At the HSE06-D3//r2SCAN+rVV10 level, AlMe2Cl adsorbed on bare Si(100), with buckled dimers (p(2×2)) (molecularly adsorbed at 0.85 per nm²) (remark: the same calculation in r2SCAN+rVV10 missed its lab check; partly dissociated, with a bond stretched by over 18%; counts from the monomer, though the vapour can be largely dimers; at best metastable, as a reacted form is lower in r2SCAN+rVV10) shows an E_ad (negative values indicate attraction to the surface) of -2.12 eV.
According to r2SCAN, an In atom (bonded to 5 O; 3.72 Å from the defect) at an O vacancy (charge 0; the missing O was bonded to 1 In, 1 Ga and 1 Zn; nearest metals In at 1.4 Å, Ga at 1.4 Å, Zn at 2.6 Å, Zn at 3.4 Å and Zn at 3.5 Å) in amorphous InGaZnO₄ with a low mass density of 5.24 g cm⁻³ (remark: such values missed their lab check, which had only other elements; a learned potential made the glass) has a QCC C_Q for In-115 of 198 MHz and a quadrupole asymmetry parameter η of 0.86.
At the B2GP-PLYP-D3(BJ)//ωB97X-D3(BJ) level, cleavage of the HfF₃(CO)–F bond in gas-phase HfF₄(CO) (remark: not checked against measurements) shows a D_0 of 6.62 eV.
At the r2SCAN+rVV10 level, CaTiO₃ (perovskite) (epitaxial (001) film, +1% in-plane biaxial strain, P1 symmetry) (remark: not checked against measurements) shows an O-projected weight of the valence band edge of 0.95 and a fraction of Ti character at the bottom of the conduction band of 0.94.
At the r2SCAN+rVV10 level, Ir3/Ru(0001) (most favorable lying-down configuration) shows a shortest intracluster Ir–Ir distance of 2.55 Å, a d_min(Ru_surf) of 2.38 Å, a q_B(cluster) of -0.89 e, a cluster net spin magnetic moment from Hirshfeld analysis of 0.0 Bohr magnetons and a metal–support adhesion energy of the whole cluster, with the free cluster held in its adsorbed shape (positive if bound) of 13.06 eV.
According to LDA, ZB Al₀.₇₅Sc₀.₂₅N containing 2.08% indium (cation basis) (σ = 0, single SQS configuration, Al₃₅Sc₁₂InN₄₈) (remark: not checked against measurements) has a ΔE relative to wurtzite of 94.9 meV per formula unit.
At the r2SCAN+rVV10 level, V_O at the 180° domain wall parallel to (100) in the polar orthorhombic Pca2₁ phase of HfO₂ (with the tetragonal pattern reversed and the polar layers in register, charge 0, defect at (0.25, 0.75, 0.25) of the non-polar parent's cell, 3-fold O site, one defect per 51 Å² of wall) (remark: not checked against measurements) shows a defect energy offset between the two domains, magnitude of 0.000 eV.
According to PBEsol, the band of the symmetric Si-O stretch of O bonded to two Si (mixed with the motion of the slab's own bonds; skeletal bend at Si bonded to C and three O; one mode per cell) at the reacting site after the step O-H* + SiPh(OMe)3 → O-SiPh(OMe)2* + MeOH on low-cristobalite SiO₂(101) (single-silanol coverage: 4.9 nm⁻²) (A_cell = 1.6 nm²) (remark: not checked against measurements; the product may have lower forms; less sure, as it couples to atoms that were held; rough, from few k-points) has an IR intensity per cell summed over both in-plane directions of 100 km/mol.
At the r2SCAN+rVV10 level, the reaction [C4H10N]* + Ru(EtCp)2 → EtCp* + [C4H10N]Ru(EtCp) (Ru(EtCp)2 = bis(ethylcyclopentadienyl)ruthenium) at a full inhibitor layer of butylamine (bound by BuNH2 → C4H10N* + ½ H2; 6.1 per nm²), less one molecule per cell, on bare Cu(111) surface (slab cell with a surface area of 1.48 nm²) (remark: not checked against measurements; the reference layer relaxed to a lower form) shows an energy of the separated products relative to the separated reactants of 2.81 eV.
According to harmonic transition-state theory on r2SCAN+rVV10//rev-vdW-DF2, CH₂CCHCCH* + O* → CHCCHCCH* + OH* on Mo(110) (remark: the same calculation in rev-vdW-DF2 missed its lab check on barriers) has a log10 of the forward rate constant in site⁻¹ s⁻¹ at 200 °C and unit coverages of 0.9, a log10 of the forward rate constant in site⁻¹ s⁻¹ at 300 °C and unit coverages of 3.0, a log10 of the forward rate constant in site⁻¹ s⁻¹ at 400 °C and unit coverages of 4.6 and a log10 of the site-normalized backward rate constant in s⁻¹ at unit coverages, 300 °C of 6.5.
At the rev-vdW-DF2 level, NiCp(NO) adsorbed on Al/Ni-terminated NiAl(110) (remark: this method missed its lab check on binding energies) shows a harmonic Gibbs free energy of adsorption at 10 Pa and 200 °C of -0.77 eV, a harmonic Gibbs free energy of adsorption at 10 Pa and 300 °C of -0.49 eV and a harmonic Gibbs free energy of adsorption at 10 Pa and 400 °C of -0.22 eV.
According to CCSD(T)//ωB97X-D3(BJ), dissociative electron attachment to gas-phase VOF yielding O⁻ and VF (remark: not checked against measurements; some of this molecule's thresholds have a large triples correction) has a thermochemical reaction threshold ΔE(0 K) of 5.28 eV.
At the PBEsol level, randomly placed interstitial H atoms in IrAl (space group Pm3̄m, No. 221) (2.8 for every 100 atomic sites of the perfect crystal) shows an electronic density of states at the Fermi energy, N(E_F) of 0.28 states/(eV atom).
At the harmonic transition-state theory on rev-vdW-DF2 level, H atom transfer from adsorbed CH₂OH to the Si-terminated (112) surface of tetragonal WSi₂, leaving CHOH* (remark: this method missed its lab check on barriers; the surface itself rearranges) shows a log10 of the site-normalized backward rate constant in s⁻¹ at unit coverages, 300 °C of 1.1.
At the ωB97M-V/C-PCM//B3LYP-D4 level, the aqueous cleavage of the Sn-O bond of Sn(OH)3-OGa(OH)2(H2O) (a cluster model of an oxide of In, Ga, Zn or Sn, such as IGZO or ITO) by H3PO4 (alternative path (not the lowest found) with the incoming ligand adding to the metal first, 3 extra explicit waters, 1 M etchant) (remark: this method missed its lab check; the metal has fewer neighbors than in many solids, so may react far more easily than its film; the metal may hold too few waters; ωB97M-V's barriers on metals are below measured ones; forms with a further bridge, which can be much lower, were left out) shows a Gibbs free energy barrier at 25 °C (largest rise from the reactants or any preceding minimum) of 92.0 kJ mol⁻¹.
According to PBEsol, the monoclinic polymorph of Hf₀.₅Zr₀.₅O₂ (space group P21/c) (epitaxial constraint: polar phase (111), biaxial strain -1%, orientation of lowest energy for this phase, 1 SQS, Hf₁₆Zr₁₆O₆₄) (remark: not checked against measurements; the monoclinic phase is strongly distorted) has an energy above the polar Pca2_1 film of 20.8 meV per formula unit.
According to HISS, Ni on Si's site in 4H-SiC (space group P63mc) (on the hexagonal site of Si, net spin 3 μB at charge -1 and 2 μB at charge -2) has a ΔQ (-1/-2) of 0.66 amu^½ Å and a maximum ionic displacement between the -1 and -2 charge states of 0.09 Å.
At the optB88-vdW//rev-vdW-DF2 level, the reaction NiCp(NO)(g) + 2/3 Si3H8(g) → NiSi2(s) + 1/3 CpH(g) + 2/3 C2H2(g) + HCN(g) + CO(g) + 3 H2(g) (remark: this method missed its lab check, putting depositions too far uphill) shows a reaction energy without zero-point or thermal corrections of 0.30 eV, a ΔG at 200 °C with each gas at 1 bar of -2.71 eV, a ΔG at 300 °C with each gas at 1 bar of -3.26 eV and a ΔG at 400 °C with each gas at 1 bar of -3.82 eV.
At the ωB97M(2)//PBE0-D3(BJ) level, the gas-phase reaction MoO2Cl2(thf) → MoO2Cl2 + THF (thf: tetrahydrofuran) (remark: this method missed its lab check) shows a BDE_298 of 58.2 kJ mol⁻¹.
At the rev-vdW-DF2//r2SCAN+rVV10 level, Al(NEt2)3 adsorbed on hydroxylated α-Al2O3(0001), with 15.3 bridging OH per nm² (coverage 0.73 per nm², intact) (remark: not checked against measurements; counts from the monomer, though the vapour can be largely dimers; a bond of the surface opens) shows an E_ad (negative values indicate attraction to the surface) of -1.46 eV.
At the LDA level, polar orthorhombic (Pca21) ZrO2 with N on 3.12% of the anion sites and F on 3.12% of the anion sites (fully relaxed Zr₃₂O₆₀N₂F₂ supercell) shows a direction-averaged clamped-strain static permittivity of 24.0, a static relative permittivity ε_r along the long axis a at constant strain of 21.1, a κ along b (static, fixed strain) of 25.4 and a static k value along the polar c axis at fixed strain of 25.5.
According to r2SCAN, an O atom (bonded to 2 Ga and 1 Zn; 3.09 Å from the defect) at an O vacancy holding two H (charge 0; as two H on metals; the missing O was bonded to 1 Ga and 3 Zn; nearest metals Zn at 2.0 Å, Zn at 2.1 Å, Ga at 2.6 Å, Zn at 2.8 Å and Zn at 3.3 Å) in amorphous In-Ga-Zn oxide (In:Ga:Zn = 1:3:6) (remark: such values missed their lab check; a learned potential made the glass) has an oxygen-17 quadrupolar coupling C_Q of 4.87 MHz and a quadrupole asymmetry parameter η of 0.24.
According to r2SCAN+rVV10, the reaction [C2H3O2]* + HfCl4 → Cl* + [C2H3O2]HfCl3 at a full inhibitor layer of acetic acid (bound by AcOH + OH* → C2H3O2* + H2O; 3.4 per nm²), less one molecule per cell, on amorphous WO3 with 4.1 OH per nm² (a model of tungsten's native oxide) (1.46 nm² cell) (remark: not checked against measurements; one patch of a glass that a learned potential made) has an energy of the separated products relative to the separated reactants of -0.22 eV.
At the r2SCAN-D4//ωB97X-D3(BJ) level, the gas-phase dissociative ionization e⁻ + InH3(PMe3) → InH2(PMe3)⁺ + H + 2 e⁻ (remark: not checked against measurements) shows a thermochemical reaction threshold ΔE(0 K) of 8.34 eV.